Relaxed structures from a DFT study of Zn on Hf's site near the interface of amorphous HfO2 on amorphous InGaZn4O7

They can include metastable forms and reference structures, such as a clean host or a free molecule. Learned potentials proposed many of the starting structures, and made any amorphous part.

A periodic cell (Ga11Hf39In11O157Zn45), relaxed in HSE06:
263
Lattice="11 0 0 0 11 0 0 0 26.5684" pbc="T T T"
O 4.38 8.574 0.099
O 10.93 7.086 0.539
O 2.938 6.438 0.627
In 1.493 2.481 0.836
O 6.756 8.934 0.903
O 9.705 9.471 0.868
Zn 0.157 10.76 1.04
Zn 7.333 7.07 1.103
O 6.157 5.513 1.305
Zn 5.889 1.762 1.417
O 1.292 4.442 1.446
Zn 2.859 8.344 1.414
O 1.857 9.938 1.489
O 5.157 10.946 1.495
In 7.97 10.475 1.552
O 10.874 1.561 2.003
Zn 4.411 6.001 1.96
Zn 3.318 0.039 2.158
Zn 10.158 7.894 2.18
O 7.822 1.404 2.252
O 2.631 1.846 2.465
Zn 5.534 9.127 2.503
O 5.392 3.199 2.579
O 8.886 4.087 2.687
Zn 6.907 4.338 2.7
Ga 9.304 2.328 2.75
O 8.422 7.211 2.776
O 4.222 7.787 2.855
Zn 1.472 5.144 3.195
O 3.454 5.404 3.609
O 0.117 6.478 3.642
O 7.05 9.932 3.562
Zn 0.985 1.825 3.711
In 3.739 3.192 3.739
O 10.264 9.143 3.907
O 3.991 10.554 4
In 9.032 5.677 4.12
Zn 5.785 0.203 4.397
O 1.729 3.511 4.425
Zn 8.22 8.663 4.446
O 9.964 1.846 4.489
O 7.079 4.85 4.621
Ga 3.633 7.036 4.59
O 2.193 8.327 4.607
Zn 10.148 10.91 4.737
Ga 0.402 7.92 4.76
O 5.018 2.056 5.038
O 1.281 0.283 5.097
Ga 2.748 10.014 5.171
Zn 6.373 3.338 5.512
O 8.267 7.162 5.666
O 5.059 7.376 5.693
O 10.039 4.936 5.844
Zn 1.045 4.67 5.912
Zn 9.573 3.038 6.091
Zn 6.516 6.115 6.086
O 8.906 10.361 6.113
O 2.385 6.061 6.287
O 6.029 10.835 6.378
Ga 1.183 1.337 6.648
O 0.062 7.883 6.554
O 7.781 2.394 6.73
Zn 4.685 1.287 6.775
Zn 5.379 8.964 6.768
Ga 7.709 0.479 6.943
O 0.474 2.988 6.921
O 5.351 4.49 6.903
O 3.346 9.506 6.872
In 9.45 6.546 7.321
O 2.853 1.116 7.386
Zn 10.239 9.537 7.384
Zn 3.7 5.276 7.521
Zn 1.991 7.632 7.534
O 0.05 0.335 7.692
O 7.612 5.514 7.995
In 6.57 3.649 8.444
O 6.359 8.343 8.39
O 5.239 2.008 8.509
Ga 2.68 10.453 8.451
O 7.701 0.248 8.749
Zn 0.634 3.862 8.732
O 10.639 5.523 8.722
O 1.408 9.12 8.703
O 9.42 8.368 8.766
O 2.6 4.149 8.917
O 3.487 6.906 8.881
Zn 3.316 2.353 9.217
Ga 0.23 0.904 9.44
Zn 4.649 8.361 9.496
Zn 5.753 0.512 9.616
In 6.726 6.452 9.619
O 4.184 10.247 9.598
O 2.036 0.772 9.8
O 10.695 2.572 9.849
In 7.767 9.34 9.814
O 5.329 4.896 10.048
In 0.018 8.928 10.294
O 7.355 3.097 10.418
O 10.093 10.857 10.381
Zn 8.284 1.333 10.453
In 3.266 5.535 10.476
Ga 10.277 5.905 10.457
O 8.425 6.098 10.871
O 6.044 7.953 10.89
O 4.056 2.075 11.04
O 0.564 7.071 11.016
O 6.931 10.962 11.082
Zn 5.541 3.343 11.37
O 8.975 8.86 11.531
In 3.274 10.957 11.53
Zn 8.416 4.246 11.634
O 10.402 4.532 11.715
O 1.549 9.74 11.709
Zn 10.773 2.602 11.809
O 2.291 4.573 12.082
O 3.675 6.89 12.166
O 9.091 1.568 12.34
Zn 2.007 7.988 12.304
Zn 9.514 10.595 12.281
Zn 2.751 2.66 12.422
Zn 8.291 7.357 12.509
O 4.744 9.747 12.539
Ga 5.15 7.937 12.612
Zn 6.387 10.807 12.916
O 1.018 1.794 13.029
Zn 0.55 5.399 13.066
O 5.126 4.007 13.187
O 3.757 0.966 13.432
O 6.566 7.029 13.424
O 8.157 4.079 13.567
Zn 3.472 5.178 13.603
O 6.532 1.622 13.789
O 1.238 7.06 13.808
Ga 8.275 2.252 13.903
O 9.461 6.625 13.902
Zn 1.025 10.882 13.937
Zn 6.474 5.097 13.981
O 10.197 10.019 14.02
O 2.315 9.51 14.33
O 7.181 9.642 14.332
O 2.946 3.22 14.431
Zn 10.596 8.094 14.414
Zn 4.133 10.219 14.494
O 10.899 4.195 14.618
Hf 4.79 2.245 14.682
O 4.628 8.204 14.727
Hf 1.153 2.654 15.018
O 9.363 1.524 15.228
Hf 9.25 5.184 15.299
O 3.102 5.886 15.4
Hf 2.449 7.845 15.401
Hf 8.687 10.397 15.428
Hf 6.519 7.875 15.515
O 7.275 5.925 15.633
O 1.262 0.82 15.705
O 5.085 3.802 16.033
O 4.568 0.65 16.054
O 8.727 8.5 16.134
O 8.121 3.704 16.208
O 0.551 8.059 16.179
O 7.314 0.641 16.348
O 1.786 3.483 16.801
Zn 2.417 10.812 16.932
O 5.377 6.594 16.998
O 3.025 8.942 17.041
O 5.975 9.129 17.025
Hf 3.382 4.772 17.059
O 9.761 5.907 17.109
Hf 8.612 2.043 17.255
O 9.743 10.575 17.318
Hf 6.576 4.749 17.363
Hf 5.82 0.1 17.632
Hf 10.201 7.863 17.611
O 10.202 0.769 17.995
Hf 4.465 7.962 18.136
O 10.144 3.272 18.177
O 2.953 6.356 18.286
O 2.348 1.039 18.353
O 7.234 2.984 18.379
Hf 1.072 2.421 18.524
O 4.847 4.342 18.467
O 7.567 0.408 18.819
O 7.647 5.831 18.78
O 8.594 8.544 18.838
O 0.093 9.206 18.927
O 4.701 9.915 18.943
O 0.155 6.562 19.135
O 5.161 1.525 19.208
O 2.304 3.903 19.226
Hf 9.518 5.028 19.197
Hf 9.309 10.424 19.561
O 5.541 7.411 19.813
Hf 4.197 3.272 20.047
Hf 1.773 5.712 20.1
Hf 7.598 7.57 20.23
Hf 7.195 1.999 20.299
Hf 4.351 0.032 20.529
O 0.603 2.03 20.482
O 8.573 3.679 20.481
Hf 1.102 8.942 20.566
O 2.391 10.439 20.621
O 9.009 1.156 20.664
O 2.653 7.573 20.683
O 10.903 4.63 20.759
O 8.977 6.372 20.924
O 5.873 3.428 21.096
O 10.835 10.44 21.129
O 3.374 1.747 21.188
O 3.534 4.993 21.2
O 8.354 9.48 21.212
O 6.19 0.48 21.365
Hf 9.977 2.722 21.557
Hf 4.657 7.377 21.669
O 4.685 9.455 21.848
Hf 1.581 0.87 21.855
O 6.681 7.975 22.125
O 10.932 7.953 22.06
O 1.358 5.881 22.312
Hf 10.168 5.856 22.47
O 5.739 5.877 22.62
O 7.806 2.473 22.651
Hf 6.562 10.006 22.679
O 1.689 3.145 22.906
Hf 9.876 9.835 22.868
O 10.818 1.183 22.963
Hf 6.523 4.052 22.953
O 1.586 9.651 22.97
Hf 2.895 4.601 23.116
O 10.262 3.915 23.216
O 8.241 5.461 23.432
O 3.551 7.267 23.36
Hf 1.514 7.643 23.465
O 8.259 10.859 23.51
O 4.592 3.47 23.621
O 2.401 0.93 23.765
O 8.813 8.243 23.773
Hf 7.081 7.062 24.074
O 5.703 0.576 24.199
Hf 0.472 2.458 24.514
O 10.925 6.694 24.475
O 6.039 8.873 24.47
Hf 7.724 1.47 24.624
O 10.758 9.655 24.744
Hf 4.053 1.85 24.84
O 2.412 5.652 24.816
O 7.151 3.539 24.945
Zn 9.094 4.119 24.904
Hf 1.83 10.396 24.967
O 9.5 2.069 25.126
O 5.581 6.088 25.233
O 2.125 8.381 25.27
Hf 3.887 7.118 25.453
O 2.364 2.894 25.551
Hf 9.824 8.071 25.643
O 10.939 4.095 25.741
O 3.649 10.994 25.751
O 8.166 6.977 25.893
O 0.816 0.854 26.026
Hf 5.54 10.146 26.052
O 7.268 0.332 26.276
Zn 5.888 4.372 26.251
O 5.088 2.572 26.366
Hf 1.069 5.615 26.392

A periodic cell (Ga11Hf39In11O157Zn45), relaxed in HSE06:
263
Lattice="11 0 0 0 11 0 0 0 26.5684" pbc="T T T"
O 4.376 8.566 0.062
O 10.926 7.074 0.531
O 2.926 6.424 0.597
In 1.475 2.484 0.808
O 6.761 8.937 0.871
O 9.7 9.466 0.862
Zn 0.149 10.76 1.028
Zn 7.319 7.066 1.085
O 6.146 5.507 1.296
Zn 2.83 8.346 1.327
Zn 5.869 1.758 1.393
O 1.274 4.443 1.424
O 1.837 9.931 1.506
In 7.966 10.488 1.518
O 5.134 10.941 1.481
Zn 4.385 5.984 1.914
O 10.859 1.562 1.994
Zn 3.3 0.035 2.156
O 7.804 1.403 2.248
Zn 10.16 7.885 2.171
O 2.609 1.848 2.45
Zn 5.534 9.149 2.452
O 5.372 3.19 2.575
Ga 9.29 2.325 2.739
O 8.867 4.083 2.686
Zn 6.888 4.331 2.691
O 8.414 7.204 2.767
O 4.226 7.804 2.783
Zn 1.456 5.143 3.179
O 7.042 9.928 3.546
O 3.437 5.433 3.603
Zn 0.971 1.824 3.702
In 3.718 3.192 3.728
O 0.102 6.469 3.656
O 10.259 9.126 3.915
O 3.975 10.547 4.001
In 9.017 5.665 4.116
Zn 5.772 0.19 4.392
O 1.713 3.513 4.42
Zn 8.196 8.62 4.386
O 9.949 1.84 4.479
Ga 3.685 7.108 4.478
O 7.055 4.848 4.614
O 2.196 8.309 4.629
Zn 10.129 10.9 4.711
Ga 0.399 7.905 4.777
O 4.991 2.057 5.041
O 1.267 0.281 5.107
Ga 2.733 10.013 5.178
Zn 6.339 3.344 5.511
O 8.248 7.157 5.662
O 5.045 7.392 5.663
O 10.004 4.917 5.85
Zn 1.005 4.631 5.927
Zn 9.544 3.019 6.082
Zn 6.495 6.121 6.071
O 8.91 10.408 6.124
O 2.267 5.996 6.428
O 6.022 10.839 6.377
O 0.028 7.893 6.57
Ga 1.167 1.313 6.668
O 7.755 2.401 6.743
Zn 4.66 1.274 6.773
Zn 5.359 8.968 6.768
Ga 7.689 0.491 6.949
O 0.426 2.949 6.944
O 5.351 4.51 6.915
O 3.358 9.553 6.875
In 9.44 6.526 7.317
O 2.838 1.137 7.419
Zn 10.179 9.539 7.373
Zn 3.679 5.252 7.527
Zn 1.9 7.531 7.631
O 0.105 0.27 7.752
O 7.626 5.503 8.01
In 6.576 3.643 8.443
O 6.344 8.325 8.377
O 5.245 2.003 8.507
Ga 2.679 10.428 8.459
Zn 0.642 3.855 8.742
O 10.655 5.53 8.737
O 7.71 0.236 8.759
O 9.397 8.377 8.778
O 1.461 9.055 8.793
O 3.5 6.869 8.921
O 2.602 4.121 8.954
Zn 3.323 2.332 9.217
Ga 0.26 0.895 9.484
Zn 4.641 8.336 9.493
Zn 5.792 0.505 9.589
In 6.735 6.438 9.627
O 4.22 10.24 9.585
O 2.064 0.732 9.833
In 7.724 9.319 9.826
O 10.747 2.566 9.907
O 5.358 4.875 10.062
In 10.962 8.927 10.292
O 7.375 3.091 10.423
O 10.119 10.866 10.441
Zn 8.303 1.342 10.469
In 3.304 5.484 10.5
Ga 10.286 5.882 10.476
O 8.435 6.085 10.885
O 6.073 7.962 10.886
O 0.536 7.094 11.042
O 4.053 2.093 11.054
O 6.95 10.978 11.104
Zn 5.569 3.331 11.389
O 8.956 8.85 11.535
In 3.37 10.988 11.5
Zn 8.427 4.235 11.661
O 10.424 4.533 11.754
O 1.601 9.772 11.789
Zn 10.795 2.603 11.878
O 2.296 4.586 12.128
O 3.704 6.906 12.141
Zn 2.021 7.936 12.22
Zn 9.381 10.594 12.3
O 9.097 1.591 12.378
Zn 2.779 2.673 12.484
Zn 8.304 7.333 12.526
O 4.766 9.761 12.528
Ga 5.169 7.954 12.614
Zn 6.393 10.848 12.949
O 1.03 1.738 13.132
Zn 0.515 5.49 13.127
O 5.115 4.018 13.185
O 3.833 0.989 13.44
O 6.567 7.038 13.442
Zn 1.04 10.753 13.499
O 8.156 4.102 13.587
Zn 3.463 5.208 13.638
O 6.563 1.658 13.82
O 1.27 7.186 13.813
O 9.521 6.618 13.891
Ga 8.307 2.284 13.969
Zn 6.454 5.09 14.045
O 10.218 10.051 13.997
O 7.237 9.682 14.326
O 2.945 3.193 14.473
Zn 10.585 8.129 14.463
O 2.264 9.743 14.546
Zn 4.137 10.268 14.494
O 10.918 4.216 14.629
Hf 4.825 2.299 14.711
O 4.644 8.299 14.731
Hf 1.129 2.678 15.086
O 9.459 1.56 15.253
Hf 9.256 5.196 15.325
O 3.128 6.005 15.377
Hf 2.446 7.978 15.45
Hf 8.745 10.437 15.443
Hf 6.547 7.914 15.515
O 7.311 5.963 15.649
O 5.151 3.895 15.973
O 4.577 0.719 16.131
O 8.775 8.524 16.113
O 8.142 3.698 16.205
O 0.564 8.056 16.215
O 7.365 0.69 16.329
O 1.264 1.235 16.433
O 1.766 3.736 16.748
O 5.391 6.63 16.986
O 6.046 9.168 17.022
Zn 2.763 0.059 17.107
Hf 3.404 4.908 17.058
O 9.759 5.918 17.122
O 3.072 9.073 17.09
Hf 8.671 2.06 17.318
O 9.792 10.615 17.327
Hf 6.599 4.758 17.38
Hf 10.214 7.874 17.646
Hf 5.925 0.132 17.666
O 10.238 0.762 18.085
Hf 4.505 8.014 18.131
O 10.198 3.295 18.18
Hf 1.181 2.374 18.292
O 2.982 6.467 18.271
O 7.303 3.04 18.407
O 4.854 4.323 18.424
O 2.876 1.418 18.593
O 7.654 0.461 18.8
O 7.659 5.86 18.79
O 8.595 8.572 18.839
O 0.105 9.214 18.942
O 4.774 9.95 18.935
O 2.281 3.974 19.122
O 0.158 6.581 19.133
Hf 9.541 5.03 19.191
O 5.33 1.513 19.255
Hf 9.343 10.437 19.587
O 5.548 7.437 19.808
Hf 4.093 3.137 19.903
Hf 1.776 5.694 20.1
Hf 7.609 7.563 20.218
O 0.696 1.983 20.35
Hf 7.203 2.037 20.368
Hf 4.397 0.035 20.541
O 8.622 3.695 20.521
Hf 1.125 8.929 20.574
O 2.415 10.433 20.558
O 9.047 1.175 20.689
O 10.949 4.633 20.727
O 2.666 7.553 20.715
O 9.006 6.381 20.908
O 5.793 3.431 21.037
O 10.865 10.431 21.13
O 3.46 4.879 21.168
O 8.381 9.482 21.233
O 3.455 1.705 21.289
O 6.247 0.431 21.359
Hf 10.124 2.719 21.454
Hf 4.653 7.404 21.667
Hf 1.614 0.862 21.816
O 4.7 9.46 21.851
O 6.7 7.955 22.11
O 10.937 7.953 22.069
O 1.346 5.867 22.314
Hf 10.154 5.84 22.465
O 7.644 2.429 22.629
O 5.688 5.887 22.61
Hf 6.605 9.973 22.673
O 1.617 3.093 22.819
O 10.821 1.171 22.909
Hf 6.429 4.037 22.896
Hf 9.881 9.847 22.86
O 1.621 9.639 22.953
Hf 2.843 4.535 23.067
O 10.234 3.887 23.164
O 8.228 5.462 23.4
O 3.555 7.324 23.362
Hf 1.514 7.627 23.462
O 8.262 10.858 23.522
O 4.55 3.453 23.614
O 2.364 0.935 23.772
O 8.805 8.25 23.776
Hf 7.085 7.044 24.068
O 5.675 0.56 24.204
Hf 0.436 2.429 24.481
O 10.909 6.678 24.472
O 6.05 8.863 24.459
Hf 7.678 1.488 24.584
O 10.761 9.653 24.733
Hf 4.027 1.833 24.831
O 2.403 5.652 24.768
O 7.124 3.55 24.916
Zn 9.064 4.111 24.854
Hf 1.816 10.383 24.951
O 9.473 2.059 25.077
O 5.582 6.083 25.228
O 2.095 8.366 25.281
Hf 3.886 7.101 25.42
O 2.331 2.909 25.506
Hf 9.82 8.065 25.632
O 10.914 4.088 25.702
O 3.626 10.986 25.751
O 8.168 6.961 25.887
O 0.799 0.85 26.019
Hf 5.53 10.146 26.019
Zn 5.881 4.365 26.231
O 7.236 0.358 26.269
Hf 1.052 5.604 26.347
O 5.051 2.577 26.359

A periodic cell (Ga11Hf39In11O157Zn45, charge -1, net moment 1 μB), relaxed in HSE06:
263
Lattice="11 0 0 0 11 0 0 0 26.5684" pbc="T T T"
O 4.391 8.64 0.097
O 10.947 7.127 0.527
O 2.95 6.507 0.638
In 1.469 2.526 0.846
O 6.778 8.979 0.88
O 9.722 9.508 0.866
Zn 0.165 10.798 1.046
Zn 7.344 7.11 1.091
O 6.171 5.547 1.306
Zn 5.895 1.807 1.405
Zn 2.863 8.397 1.39
O 1.305 4.495 1.454
O 1.864 9.983 1.506
In 7.989 10.518 1.541
O 5.16 10.994 1.478
Zn 4.415 6.029 1.937
O 10.87 1.598 2.017
Zn 3.328 0.09 2.156
Zn 10.167 7.922 2.169
O 7.82 1.44 2.262
O 2.624 1.886 2.477
Zn 5.553 9.187 2.459
O 5.386 3.236 2.582
O 8.885 4.118 2.696
Zn 6.904 4.372 2.706
Ga 9.302 2.359 2.766
O 8.431 7.242 2.773
O 4.259 7.836 2.825
Zn 1.484 5.184 3.21
O 3.466 5.461 3.618
O 0.119 6.505 3.647
O 7.066 9.964 3.552
Zn 0.989 1.858 3.725
In 3.74 3.226 3.749
O 10.285 9.167 3.908
O 4.001 10.576 3.99
In 9.028 5.708 4.126
Zn 5.795 0.221 4.399
O 1.734 3.55 4.434
Zn 8.225 8.686 4.441
O 9.968 1.867 4.498
Ga 3.701 7.121 4.523
O 7.072 4.87 4.629
O 2.218 8.342 4.633
Zn 10.157 10.93 4.739
Ga 0.417 7.939 4.766
O 5.013 2.076 5.045
O 1.293 0.307 5.105
Ga 2.766 10.045 5.178
Zn 6.369 3.357 5.525
O 8.258 7.184 5.666
O 5.069 7.405 5.697
O 10.02 4.947 5.846
Zn 1.021 4.674 5.939
Zn 9.564 3.051 6.104
Zn 6.513 6.131 6.103
O 8.913 10.383 6.112
O 2.319 6.032 6.396
O 6.048 10.855 6.371
O 0.037 7.891 6.548
Ga 1.185 1.346 6.667
O 7.781 2.41 6.739
Zn 4.684 1.285 6.78
Zn 5.39 8.988 6.795
O 0.457 2.99 6.933
O 5.351 4.506 6.916
O 3.406 9.588 6.866
Ga 7.717 0.496 6.956
In 9.442 6.554 7.327
O 2.853 1.154 7.411
Zn 10.234 9.547 7.383
Zn 3.694 5.266 7.545
Zn 1.938 7.563 7.597
O 0.051 0.339 7.702
O 7.609 5.529 8.001
O 6.364 8.348 8.406
O 5.256 2.007 8.508
In 6.57 3.658 8.461
Ga 2.699 10.451 8.458
Zn 0.648 3.861 8.747
O 10.629 5.51 8.723
O 1.417 9.114 8.663
O 7.715 0.252 8.759
O 9.421 8.373 8.765
O 2.609 4.138 8.948
O 3.502 6.899 8.924
Zn 3.325 2.342 9.233
Ga 0.244 0.897 9.453
Zn 4.66 8.357 9.53
Zn 5.751 0.528 9.648
In 6.74 6.455 9.645
O 4.198 10.244 9.609
O 2.047 0.754 9.813
In 7.772 9.343 9.833
O 10.727 2.566 9.874
O 5.354 4.885 10.053
In 0.033 8.912 10.276
O 7.376 3.097 10.426
O 10.104 10.843 10.38
Zn 8.298 1.335 10.465
In 3.292 5.51 10.505
Ga 10.292 5.882 10.469
O 8.443 6.083 10.885
O 6.071 7.958 10.916
O 4.083 2.065 11.036
O 0.588 7.051 10.979
O 6.947 10.965 11.093
Zn 5.562 3.332 11.387
O 8.995 8.844 11.54
O 1.587 9.675 11.625
In 3.276 10.93 11.558
Zn 8.437 4.234 11.66
O 10.43 4.514 11.732
Zn 10.812 2.585 11.839
O 2.319 4.54 12.107
O 3.718 6.869 12.178
O 9.121 1.567 12.343
Zn 2.039 7.948 12.258
Zn 9.539 10.591 12.278
Zn 2.778 2.63 12.464
Zn 8.307 7.343 12.528
O 4.757 9.755 12.554
Ga 5.165 7.948 12.657
Zn 6.386 10.82 12.931
O 1.032 1.771 13.089
Zn 0.564 5.356 13.107
O 5.152 4.021 13.191
O 3.785 0.993 13.416
O 6.587 7.024 13.451
O 8.197 4.086 13.587
Zn 3.487 5.162 13.63
O 6.578 1.64 13.775
O 1.289 7.031 13.773
Ga 8.32 2.266 13.915
O 9.51 6.601 13.898
Zn 6.519 5.084 14.011
O 10.202 10.013 14.015
Zn 1.01 10.886 14.076
Zn 10.651 8.09 14.315
O 2.345 9.531 14.264
O 7.163 9.644 14.335
O 2.957 3.204 14.482
Zn 4.13 10.276 14.566
Hf 4.833 2.27 14.675
O 10.932 4.191 14.683
O 4.631 8.216 14.724
Hf 1.162 2.618 15.085
O 9.408 1.53 15.234
Hf 2.515 7.865 15.348
Hf 9.321 5.242 15.391
O 3.118 5.884 15.418
Hf 8.672 10.404 15.419
Hf 6.556 7.863 15.536
O 7.322 5.918 15.655
O 1.196 0.79 15.831
O 4.705 0.691 15.988
O 5.134 3.826 16.023
O 0.586 8.153 16.06
O 8.641 8.41 16.081
O 8.2 3.748 16.24
O 7.384 0.677 16.384
O 1.809 3.459 16.843
O 5.411 6.604 17.001
O 5.994 9.147 17.024
Hf 3.398 4.748 17.066
O 3.003 8.878 17.051
O 9.881 6.052 17.166
Hf 8.71 2.071 17.273
O 9.559 10.226 17.252
Zn 1.822 10.522 17.328
Hf 6.604 4.741 17.378
Hf 10.265 8.058 17.532
Hf 5.822 0.132 17.61
O 10.181 3.497 18.127
Hf 4.487 7.971 18.13
O 10.277 1.045 18.233
O 2.993 6.317 18.305
O 2.32 1.015 18.407
O 7.26 2.965 18.369
Hf 1.012 2.379 18.543
O 4.863 4.308 18.47
O 0.475 9.455 18.579
O 7.665 5.861 18.763
O 7.556 0.408 18.85
O 4.712 9.927 18.912
O 8.854 8.562 18.997
O 5.149 1.536 19.204
Hf 9.527 5.109 19.201
O 2.308 3.894 19.267
O 0.324 6.94 19.297
Hf 9.354 10.581 19.447
O 5.603 7.462 19.808
Hf 4.172 3.253 20.051
Hf 1.845 5.736 20.1
Hf 7.19 2.018 20.3
Hf 7.646 7.654 20.275
Hf 1.062 8.819 20.348
O 8.609 3.701 20.442
Hf 4.336 0.01 20.506
O 0.626 2.058 20.54
O 2.398 10.33 20.593
O 8.993 1.161 20.724
O 10.943 4.737 20.712
O 2.729 7.611 20.66
O 8.969 6.401 20.956
O 10.842 10.358 21
O 5.869 3.435 21.098
O 3.351 1.699 21.199
O 3.588 5.058 21.18
O 8.306 9.546 21.248
O 6.168 0.512 21.364
Hf 9.986 2.737 21.551
Hf 4.678 7.395 21.645
Hf 1.578 0.755 21.815
O 4.712 9.463 21.84
O 10.942 8.001 22.046
O 6.699 7.981 22.14
O 1.401 5.958 22.309
Hf 10.219 5.901 22.461
O 7.83 2.51 22.642
O 5.739 5.895 22.644
Hf 6.594 10.037 22.653
Hf 9.87 9.863 22.797
O 10.832 1.174 22.921
Hf 6.543 4.077 22.947
O 1.756 3.301 22.983
O 1.603 9.754 22.989
Hf 2.98 4.722 23.127
O 10.301 3.947 23.178
O 3.559 7.292 23.348
O 8.268 5.486 23.441
Hf 1.53 7.74 23.427
O 8.274 10.882 23.528
O 4.627 3.509 23.629
O 2.334 1.026 23.77
O 8.832 8.265 23.754
Hf 7.102 7.088 24.075
O 5.72 0.622 24.209
Hf 0.54 2.49 24.469
O 10.969 6.741 24.459
O 6.051 8.906 24.467
Hf 7.752 1.505 24.615
O 10.761 9.684 24.708
Hf 4.05 1.904 24.833
O 7.171 3.573 24.94
Zn 9.132 4.141 24.874
O 2.473 5.685 24.86
Hf 1.819 10.455 24.971
O 9.535 2.114 25.078
O 5.592 6.14 25.251
O 2.142 8.437 25.251
Hf 3.903 7.183 25.445
O 2.389 2.908 25.6
Hf 9.85 8.11 25.615
O 3.656 0.035 25.716
O 10.982 4.124 25.723
O 8.188 7.02 25.891
O 0.807 0.891 26.041
Hf 5.558 10.202 26.02
Zn 5.904 4.411 26.235
O 7.286 0.388 26.281
O 5.098 2.616 26.36
Hf 1.091 5.654 26.384
